DFT results

Task: estimate the r2SCAN+rVV10 result for CaSrSi (P4/nmm).
Answer: magnetization M 0.00 μ_B/atom